DFT results

| Compound | System | Method | Remark | Mean F-Y ICOHP for added fluorine bonded to 2 Y [eV] | Mean fluorine–yttrium bond order (ICOBI) for added fluorine bound to 2 Y |
|---|---|---|---|---|---|
| initially clean bixbyite Y2O3(111) after adsorption of 3.1 HF/nm² | in-plane supercell area: 1.94 nm2 | r2SCAN+rVV10 | from a provisional projection | -2.92 | 0.32 |